Simulation summary

AuCuGa2Te3Se in Cm was studied in HSE06, where its theoretical band gap equals 0.30 eV.